First-principles data

At the HSE06 ΔSCF on r²SCAN+rVV10 geometries level, an Al atom (bonded to 3 C, and to O of the surface) of intact adsorbed AlMe3 on amorphous Al2O3 bearing 7.2 OH groups per square nanometer (surface coverage 0.90 nm⁻²) (remark: its lab check passed, but had no case like this; one small patch, and a learned potential made the glass; the surface is metastable, as it has a lower form; its calibration, in a metal, may not carry over; at best metastable, as a reacted form is lower; a bond of the surface opens) shows an EB(Al 2p3/2) (adsorbate-free surface E_vac = 0, calibrated to one experimental line) of 76.92 eV. According to RPBE//rev-vdW-DF2, F-precovered Mo(110) (7.1 F per nm²) with adsorbed MoF5 (surface cell area 1.12 nm²) (remark: the same calculation in rev-vdW-DF2 missed its lab check on clean surfaces; the layer rearranges into a higher form than its reference, and a lower one may exist; it may split as it lands) has a surface binding energy of the adsorbate, Eb (negative if bound) of -1.52 eV. At the PBE0-D3(BJ)//ωB97X-D3(BJ) level, the encounter complex in the gas-phase protolytic reaction of ZnCl2 with H2O2 yielding Zn(OOH)Cl and HCl (singlet spin state) (remark: not checked against measurements) shows a ΔH(298 K) relative to separated reactants of -56.3 kJ mol⁻¹. According to ωB97X-D3(BJ), the gas-phase reaction RuO4 + Si(NH2)(OSiH3)3 → RuO3(NHSi(OSiH3)3)(OH) (second reactant: a molecular model of an amino group on oxide; surface modeled: silicon oxynitride) (remark: a species has a lower, rearranged form) has an entropy change of the reaction at 298 K and 1 bar of -190.7 J/(mol K) and a ΔZPE_rxn of 7.7 kJ mol⁻¹.